- orthorhombic Ba3 Eu3 Na1 O20 Si6 (Ama2): r2SCAN formation energy per atom -3.17 eV atom⁻¹
- monoclinic H1 V2 (C2/m): r2SCAN V 3d PDOS at EF (states/eV/V atom) 0.98, H 1s PDOS at EF (states/eV/H atom) 0.008